DFT results

When an interstitial H atom (H_i) in ordered In0.25Al0.75Sb (#121) is calculated with r2SCAN, against HSE06's band edges, the donor depth below E_c is 0.98 eV, the acceptor ionization energy ΔE_A from the valence band edge is 0.62 eV, the deepest defect level measured from the nearest band edge is 0.62 eV and the formation energy of H_i⁺ at the VBM is 1.33 eV.

We ran r2SCAN, against HSE06's band edges on a Cd-on-La substitution (Cd_La) in α-WLa2O6 and found that its donor depth below E_c is 3.03 eV, its deepest defect level measured from the nearest band edge is 1.31 eV and its cadmium acceptor binding energy relative to the top of the valence band is 1.31 eV.

We ran r2SCAN+rVV10, against HSE06's band edges on an interstitial H atom (H_i) in Se4S (#5) (remark: relaxed again to a volume 9% smaller than its try's) and found that its donor depth below E_c is 1.36 eV, its acceptor ionization energy ΔE_A from the valence band edge is 0.77 eV, its deepest defect level measured from the nearest band edge is 0.77 eV and its formation energy of H_i⁺ at the VBM is 0.89 eV.

When an interstitial H atom (H_i) in hexagonal GaTe (#194) is calculated with r2SCAN+rVV10, against HSE06's band edges, the donor depth below E_c is 0.65 eV, the acceptor ionization energy ΔE_A from the valence band edge is 0.24 eV, the deepest defect level measured from the nearest band edge is 0.24 eV and the formation energy of H_i⁺ at the VBM is 1.48 eV.

When interstitial H in RhP2O6 (C2/c) is calculated with r2SCAN, against HSE06's band edges, the donor depth below E_c is 1.35 eV, the acceptor ionization energy ΔE_A from the valence band edge is 2.56 eV, the deepest defect level measured from the nearest band edge is 1.35 eV and the formation energy of H_i⁺ at the VBM relative to H2 gas is -0.07 eV.

We ran r2SCAN, against HSE06's band edges on an interstitial H atom (H_i) in TaAg3Te3Se (#36) and found that its donor depth below E_c is 1.37 eV, its deepest defect level measured from the nearest band edge is 0.76 eV, its acceptor ionization energy ΔE_A from the valence band edge is 0.76 eV and its formation energy of H_i⁺ at the VBM is 1.50 eV.

We ran r2SCAN, against HSE06's band edges on an interstitial H atom (H_i) in KBa5B3O9Te (#140) and found that its donor depth below E_c is 1.86 eV, its acceptor ionization energy ΔE_A from the valence band edge is 0.36 eV, its deepest defect level measured from the nearest band edge is 0.36 eV and its formation energy of H_i⁺ at the VBM is 1.34 eV.

When interstitial H in HfTiO4 (Pca21) is calculated with r2SCAN, against HSE06's band edges, the donor depth below E_c is 0.70 eV, the deepest defect level measured from the nearest band edge is 0.70 eV, the acceptor ionization energy ΔE_A from the valence band edge is 4.23 eV and the formation energy of H_i⁺ at the VBM relative to H2 gas is -2.14 eV.

We ran r2SCAN+rVV10, against HSE06's band edges on an interstitial H atom (H_i) in Be4HgTe5 (#82) and found that its donor depth below E_c is 1.65 eV, its acceptor ionization energy ΔE_A from the valence band edge is 0.90 eV, its deepest defect level measured from the nearest band edge is 0.90 eV and its formation energy of H_i⁺ at the VBM is 1.26 eV.

When interstitial Ni in Hf5Ge2Si3O20 (I-4) is calculated with r2SCAN, against HSE06's band edges, the donor depth below E_c is 2.14 eV and the deepest defect level measured from the nearest band edge is 2.87 eV.

We ran r2SCAN, against HSE06's band edges on an interstitial Cu atom (Cu_i) in ordered Ga0.25Al0.75N (#31) and found that its donor depth below E_c is 0.93 eV and its deepest defect level measured from the nearest band edge is 0.93 eV.

We ran r2SCAN, against HSE06's band edges on an interstitial H atom (H_i) in BeTe (#186) and found that its donor depth below E_c is 2.13 eV, its deepest defect level measured from the nearest band edge is 0.76 eV, its acceptor ionization energy ΔE_A from the valence band edge is 0.76 eV and its formation energy of H_i⁺ at the VBM is 1.63 eV.

We ran r2SCAN, against HSE06's band edges on a Mn-on-Zn substitution (Mn_Zn) in Ta2Zn4O9 (#165) and found that its donor depth below E_c is 2.43 eV and its deepest defect level measured from the nearest band edge is 2.33 eV.

When an interstitial Cu atom (Cu_i) in ordered Ge0.75Si0.25O2 (#65) is calculated with a hydrogen-like model (on r2SCAN's band mass) (remark: a hydrogen-like estimate), the donor depth below E_c is 0.03 eV.

We ran r2SCAN+rVV10, against HSE06's band edges on Pd on Ag's site in Li5Ag3Sn4O12 (C2/m) and found that its donor depth below E_c is 1.92 eV, its acceptor ionization energy ΔE_A from the valence band edge is 1.94 eV, its deepest defect level measured from the nearest band edge is 0.93 eV, its peak position of the acceptor luminescence band is 1.57 eV and its classical energy barrier to non-radiative capture at the defect is 1.79 eV.

We ran r2SCAN, against HSE06's band edges on an interstitial Ag atom (Ag_i) in TiMgLa2O6 (#14) and found that its donor depth below E_c is 0.56 eV and its deepest defect level measured from the nearest band edge is 1.58 eV.

We ran r2SCAN+rVV10, against HSE06's band edges on a Sb-on-Te substitution (Sb_Te) in ordered Mg0.75Zn0.25Te (#121) and found that its donor depth below E_c is 2.48 eV, its depth of the impurity acceptor level above the top of the valence band is 1.00 eV and its deepest defect level measured from the nearest band edge is 1.00 eV.

When an interstitial H atom (H_i) in TiSi5O12 (#5) is calculated with r2SCAN, against HSE06's band edges, the donor depth below E_c is 1.85 eV, the deepest defect level measured from the nearest band edge is 1.85 eV, the acceptor ionization energy ΔE_A from the valence band edge is 4.89 eV and the formation energy of H_i⁺ at the VBM relative to H2 gas is -2.41 eV.

When a Ni-on-Cu substitution (Ni_Cu) in HfHgCuNaO4 (#13) is calculated with r2SCAN, against HSE06's band edges, the donor depth below E_c is 2.25 eV, the acceptor ionization energy ΔE_A from the valence band edge is 2.30 eV, the deepest defect level measured from the nearest band edge is 0.87 eV, the peak emission energy E_em of the defect is 1.89 eV and the classical energy barrier to non-radiative capture at the defect is 2.45 eV.

We ran r2SCAN, against HSE06's band edges on interstitial H in B4AsP3 (Pmn21) and found that its donor depth below E_c is 1.19 eV, its acceptor ionization energy ΔE_A from the valence band edge is 0.95 eV, its deepest defect level measured from the nearest band edge is 0.75 eV and its formation energy of H_i⁺ at the VBM is 2.57 eV.

We ran r2SCAN, against HSE06's band edges on a P-on-S substitution (P_S) in GaZnCuSrS4 (#9) and found that its donor depth below E_c is 3.02 eV, its acceptor ionization energy ΔE_A from the valence band edge is 1.14 eV, its deepest defect level measured from the nearest band edge is 1.14 eV, its peak position of the acceptor luminescence band is 1.69 eV and its classical energy barrier to non-radiative capture at the defect is 2.17 eV.

We ran r2SCAN+rVV10, against HSE06's band edges on As on Se's site in SiSe2 (I-42d) and found that its donor depth below E_c is 3.01 eV, its depth of the impurity acceptor level above the top of the valence band is 1.56 eV and its deepest defect level measured from the nearest band edge is 1.56 eV.